| crystal | case | theory | remark | thermodynamically stable charge state with the Fermi level at the Ge valence band maximum [e] | charge state of lowest formation energy at the Ge conduction band minimum [e] |
|---|---|---|---|---|---|
| a Ge dangling bond (backed by three Ge) with Sb in place of the Ge near the interface of GeO2 on Ge(001) | 1.4 Å into the Ge from interface 2 | TASK | one site in one model; shallow levels aren't counted | 0.00 | -2 |